Crystal, Space group, Case, Functional, Remark, Result
3C-silicon carbide, -, "O–O complex (O_C–O_C), polytype 3C, total charge Q = +2, local symmetry Cs", PBEsol at r2SCAN's lattice, -, mean distance from O to 3 Si neighbours (for the defect's O with the shorter distance to its nearest Si) 1.814 Å; mean distance from O to 3 Si neighbours (for the defect's O with the longer distance to its nearest Si) 1.868 Å
(0001)-oriented hexagonal La₂O₃ with a hydroxylated surface carrying 10.0 OH sites per nm², -, "surface O atom (bonded to 2 La, and to Ti of the adsorbate; level with the adsorbate-free surface's top heavy atom; one of 2 alike) beside the adsorbed product of the step O-H* + O-Ti(NMe2)3* → (O)2Ti(NMe2)2* + HNMe2 (earlier: Ti(NMe2)4 binds at O-H and loses NMe2 as HNMe2), surface coverage 0.83 nm⁻²", r2SCAN on r2SCAN+rVV10 geometries, "one of several forms of this termination; the surface is metastable, as it has a lower form; the product may have lower forms", Bader charge of O (ground state) -1.22 e
fluorinated (1̄11) surface of monoclinic HfO₂ with 18.3 F atoms per nm², -, "Si atom (bonded to 4 O) of intact adsorbed Si(OEt)4, surface coverage 0.76 nm⁻²", PBEsol ΔSCF on r2SCAN+rVV10 geometries, "not checked against measurements; the surface is metastable, as it has a lower form; a bond of the surface opens", core-level Si 2p3/2 binding-energy shift (relative to Si bonded to 4 O in gaseous Si(OEt)4) 2.11 eV
amorphous InGaO_x (In/Ga = 2/1), -, "O atom (bonded to 1 In and 2 Ga; 3.85 Å from the defect) at an O vacancy holding two H (charge 0; as two H on metals; the missing O was bonded to 4 In; nearest metals In at 2.2 Å, In at 2.2 Å, In at 2.3 Å, In at 2.4 Å and Ga at 3.7 Å)", LAK on r2SCAN geometries, such values missed their lab check; a learned potential made the glass, quadrupole coupling C_Q of ¹⁷O 4.22 MHz
cubic Y2O3, Ia-3, "Ge on Y's site, on the Y site with 6 O neighbours at a mean 2.28 Å, net spin 0 μB at charge -1 and 1 μB at charge -2, in a metastable form at charge -1", r2SCAN + one-dimensional multiphonon theory with HSE06 coupling, "one vibration describes it poorly; such values missed their lab check badly, and real capture can be far faster", direct multiphonon capture cross-section at 300 K (electron capture at charge -1) 1.3e-20 cm²
Pt(CH3)2(CO)2 adsorbed on Si-terminated PtSi(011) (axes b < a < c) precovered with 3.8 CH3 per nm², -, periodic surface cell of 1.58 square nanometres, rev-vdW-DF2, -, net Bader charge on the adsorbate -1.00 e; work function change on adsorption 0.28 eV; highest harmonic wavenumber of the adsorbate 3054 cm-1
pristine Cu₂O (111) facet, -, "surface Cu atom (bonded to O, and to 2 C of the adsorbate; 0.4 Å below the adsorbate-free surface's top heavy atom) beside intact adsorbed Ru(EtCp)2, surface coverage 0.81 nm⁻²", HSE06 ΔSCF on r2SCAN+rVV10 geometries, "its lab check passed, but had no case like this; another termination may be more stable; the surface is metastable, as it has a lower form; less sure for a transition metal in a compound", core-level Cu 2p3/2 binding-energy shift (relative to the substrate's own line) 0.54 eV
Si on Hf's site near the interface of monoclinic HfO2(001) on amorphous SiO2, -, "1.3 Å into the monoclinic HfO2 from interface 1, at a site bonded to 7 O", r2SCAN, one site in one model; involves a charge at which the stack's own anions bond to each other; the same calculation in HSE06 missed its lab check, transition level above valence band of monoclinic HfO2 (+2/0) 0.37 eV
cubic boron arsenide, No. 216, "vanadium on the B site, overall spin moment 2 μB when the defect charge is 0, 3 μB when it is -1, metastable arrangement when it is -1", HSE06, -, transition level above valence band (0/-1) 1.62 eV; transition level below conduction band (0/-1) 0.21 eV
amorphous indium gallium zinc oxide with an atomic ratio of In:Ga:Zn = 3:1:1, -, "O atom (bonded to 1 In, 1 Ga and 1 Zn; 3.07 Å from the defect) at an O vacancy (charge 0; the missing O was bonded to 2 In and 1 Ga; nearest metals In at 1.6 Å, Ga at 1.7 Å, In at 2.2 Å, In at 3.1 Å and Zn at 3.5 Å)", r2SCAN, not checked against measurements; a learned potential made the glass; with the core hole its sign may differ, initial-state O 1s binding-energy shift (relative to its element's mean in the defect-free film) -0.19 eV; initial-state O 1s binding-energy shift (relative to the same atom without the defect) -0.07 eV
cubic aluminum arsenide, -, "In on the Al site, charge state q = 0", r2SCAN + T-matrix, not checked against measurements, "lowest resonant phonon-scattering frequency (sharp or broad, from the scattering phase shifts) 2.1 THz"
the third intermediate in the aqueous cleavage of the Hf-O bond of Hf(OH)3-OHf(OH)3 (a cluster model of HfO2) by H3PO4, -, "2 further explicit waters, etchant at 1 mol/L, a path on which the metal first binds the new group; at this point: with the bond whole and a new group other than water on the metal", B3LYP-D4/C-PCM, -, Hf-O distance (bond to the leaving group) 2.217 Å
diamond-cubic germanium, No. 227, "Sb–F complex (Sb_Ge–Fᵢ), lowest-energy configuration for each charge state", HSE06, -, isotropic principal value of the elastic dipole (positive if it expands the crystal) (charge 0) 7.4 eV
"slab model of the orthorhombic Pca21 ZrO₂ (111) surface (free-standing, 10 cation layers)", -, "polar axis ∥ c, H₂O adsorbed on both sides (4 per side per 46 Å² cell), the positive side losing 1 H⁺ per cell to the negative side", one-shot HSE06 on r2SCAN+rVV10 orbitals and geometries, not checked against measurements; the bare film is only metastable, "energy change from the bare film (per cell, taking up H2O, negative if favorable) -8.865 eV"
aqueous cleavage of the Si-N bond of Si(OSi(OH)3)(OH)2-NHSiH3 (a cluster model of nitride with silica on it) by HF, -, "with 3 extra explicit water molecules and 1 M etchant, via an associative route", LC-ωPBE-D3(BJ)/SMD//B3LYP-D4, this method missed its lab check, Gibbs energy of the reactant complex relative to the separated reactants (25 °C) 19.9 kJ/mol
SiO₂/Si₀.₅Ge₀.₅(001) strained to Si, -, "Si dangling bond (backed by two Si and one Ge, a centre of the Pb family) near the interface, 0.9 Å into the Si0.5Ge0.5 from interface 1, total charge 0, reaction: Si-H + HF → Si-F + H2", r2SCAN, one path at one site in one model; not checked against measurements, energy of the initial state relative to the neutral passivated site alone and HF in the gas -0.35 eV; energy of the transition state relative to the neutral passivated site alone and HF in the gas 1.17 eV; reaction energy from separated reactants to separated products -0.99 eV